DFT results

Na3In3SeS5 (space group P31m) was studied in SOGGA11, where its ΔH_mix relative to NaInSe2 (P-3m1) and NaInS2 (P-3m1) equals 4.220 meV/atom.